First-principles data

compound & space group & case & functional & remark & result \\
\hline
alpha-quartz SiO2 & P3221 & vacancy of O next to interstitial H, net spin 0 μB at charge +3 and 1 μB at charge +2 & r²SCAN & one charge is never the lowest (negative U); the pair isn't bound at some charges; an unsure charge correction; from an extrapolated curve; such values missed their lab check & E_rel (q = +2, from the q = +3 geometry) 2.48 eV; electron–phonon coupling strength (Huang–Rhys factor) in charge state +2, from the geometry of charge state +3 64 \\
c-Si & - & S_Si-Te_Si complex, M_tot = 0 μ_B at q = +2, M_tot = 1 μ_B at q = +1 & HSE06 & such values missed their lab check & E_rel (q = +2, from the q = +1 geometry) 0.03 eV; electron–phonon coupling strength (Huang–Rhys factor) in charge state +2, from the geometry of charge state +1 0.88; effective phonon energy ħΩ in charge state +2, along the +2/+1 configuration coordinate 29 meV; E_rel (q = +1, from the q = +2 geometry) 0.02 eV; electron–phonon coupling strength (Huang–Rhys factor) in charge state +1, from the geometry of charge state +2 0.83; effective phonon energy ħΩ in charge state +1, along the +2/+1 configuration coordinate 28 meV \\
ordered Hf₀.₅Zr₀.₅O₂ & Pc & V_O-Hᵢ complex, O site, 1 Hf + 2 Zr neighbours at a mean 2.11 Å, net moment 0 μB at charge -1 and 1 μB at charge -2, metastable form at charge -1 & HISS & such values missed their lab check & E_rel (q = -1, from the q = -2 geometry) 1.05 eV; electron–phonon coupling strength (Huang–Rhys factor) in charge state -1, from the geometry of charge state -2 34; effective phonon energy ħΩ in charge state -1, along the -1/-2 configuration coordinate 25 meV; E_rel (q = -2, from the q = -1 geometry) 0.90 eV; electron–phonon coupling strength (Huang–Rhys factor) in charge state -2, from the geometry of charge state -1 27; effective phonon energy ħΩ in charge state -2, along the -1/-2 configuration coordinate 26 meV \\
quartz-type GeO₂ & - & Y_Ge, M_tot = 1 μ_B at q = 0, M_tot = 0 μ_B at q = -1 & HSE06 & the same atoms are lower as another defect; such values missed their lab check & E_rel (q = 0, from the q = -1 geometry) 1.06 eV; E_rel (q = -1, from the q = 0 geometry) 1.95 eV \\
4H-SiC & - & Sc_Si-V_C complex, at the h site of C and the k site of Si, spin moment 0 μB in charge state +1 and 1 μB in charge state 0 & r²SCAN & such values missed their lab check & E_rel (q = +1, from the q = 0 geometry) 0.45 eV; electron–phonon coupling strength (Huang–Rhys factor) in charge state +1, from the geometry of charge state 0 9.4; effective phonon energy ħΩ in charge state +1, along the +1/0 configuration coordinate 42 meV; E_rel (q = 0, from the q = +1 geometry) 0.43 eV; electron–phonon coupling strength (Huang–Rhys factor) in charge state 0, from the geometry of charge state +1 9.0; effective phonon energy ħΩ in charge state 0, along the +1/0 configuration coordinate 42 meV \\
baddeleyite-type HfO₂ & - & Sc_Hf-Cuᵢ complex, M_tot = 0 μ_B at q = +2, M_tot = 1 μ_B at q = +1 & DD-r2SCAN & such values missed their lab check & E_rel (q = +2, from the q = +1 geometry) 1.06 eV; electron–phonon coupling strength (Huang–Rhys factor) in charge state +2, from the geometry of charge state +1 21; effective phonon energy ħΩ in charge state +2, along the +2/+1 configuration coordinate 44 meV; E_rel (q = +1, from the q = +2 geometry) 1.17 eV; electron–phonon coupling strength (Huang–Rhys factor) in charge state +1, from the geometry of charge state +2 24; effective phonon energy ħΩ in charge state +1, along the +2/+1 configuration coordinate 43 meV \\
sapphire (Al₂O₃) & - & Na_Al, M_tot = 3 μ_B at q = +1, M_tot = 2 μ_B at q = 0 & HSE06 & the spin is unsure; from an extrapolated curve; such values missed their lab check & E_rel (q = +1, from the q = 0 geometry) 1.30 eV; electron–phonon coupling strength (Huang–Rhys factor) in charge state +1, from the geometry of charge state 0 19 \\
InGaZnO4 & P2/m & Si on Ga's site next to a vacancy of In, with its cations ordered, on the In site with 6 O neighbours at a mean 2.19 Å, net spin 1 μB at charge +1 and 2 μB at charge 0, in a metastable form at charge +1 and 0 & DD-r2SCAN & the same atoms are lower as another defect; may be a broken-symmetry spin state; one charge is never the lowest (negative U); from an extrapolated curve; such values missed their lab check & E_rel (q = +1, from the q = 0 geometry) 0.78 eV; electron–phonon coupling strength (Huang–Rhys factor) in charge state +1, from the geometry of charge state 0 28 \\
wurtzite GaN & P6₃mc & Feᵢ, M_tot = 4 μ_B at q = +2, M_tot = 3 μ_B at q = +1 & HISS & such values missed their lab check & E_rel (q = +2, from the q = +1 geometry) 0.69 eV; electron–phonon coupling strength (Huang–Rhys factor) in charge state +2, from the geometry of charge state +1 16; effective phonon energy ħΩ in charge state +2, along the +2/+1 configuration coordinate 38 meV; E_rel (q = +1, from the q = +2 geometry) 0.74 eV; electron–phonon coupling strength (Huang–Rhys factor) in charge state +1, from the geometry of charge state +2 17; effective phonon energy ħΩ in charge state +1, along the +2/+1 configuration coordinate 38 meV \\
zinc-blende Si₀.₅Ge₀.₅ & F-43m & P_Si-V_Si complex, alloy with ordered site occupancy, spin-only moment 1 μ_B at charge state 0, 2 μ_B at charge state -1 & r²SCAN & the spin is unsure; the same atoms are lower as another defect; such values missed their lab check & E_rel (q = 0, from the q = -1 geometry) 0.06 eV; electron–phonon coupling strength (Huang–Rhys factor) in charge state 0, from the geometry of charge state -1 6.0; effective phonon energy ħΩ in charge state 0, along the 0/-1 configuration coordinate 10 meV; E_rel (q = -1, from the q = 0 geometry) 0.08 eV; electron–phonon coupling strength (Huang–Rhys factor) in charge state -1, from the geometry of charge state 0 7.7; effective phonon energy ħΩ in charge state -1, along the 0/-1 configuration coordinate 10 meV \\
β-Si3N4 & P63/m & vacancy of Si next to interstitial H, net spin 0 μB at charge +1 and 1 μB at charge 0, in a metastable form at charge 0 & HISS & the same atoms are lower as another defect; such values missed their lab check & E_rel (q = +1, from the q = 0 geometry) 1.56 eV; electron–phonon coupling strength (Huang–Rhys factor) in charge state +1, from the geometry of charge state 0 23; effective phonon energy ħΩ in charge state +1, along the +1/0 configuration coordinate 63 meV; E_rel (q = 0, from the q = +1 geometry) 1.39 eV; electron–phonon coupling strength (Huang–Rhys factor) in charge state 0, from the geometry of charge state +1 19; effective phonon energy ħΩ in charge state 0, along the +1/0 configuration coordinate 69 meV \\
wurtzite AlN & P63mc & Zn on Al's site next to a vacancy of Al, net spin 2 μB at charge 0 and 3 μB at charge -1 & HSE06 & the spin is unsure; may be a broken-symmetry spin state; such values missed their lab check & E_rel (q = 0, from the q = -1 geometry) 0.55 eV; electron–phonon coupling strength (Huang–Rhys factor) in charge state 0, from the geometry of charge state -1 8.6; effective phonon energy ħΩ in charge state 0, along the 0/-1 configuration coordinate 51 meV; E_rel (q = -1, from the q = 0 geometry) 0.46 eV; electron–phonon coupling strength (Huang–Rhys factor) in charge state -1, from the geometry of charge state 0 7.5; effective phonon energy ħΩ in charge state -1, along the 0/-1 configuration coordinate 46 meV \\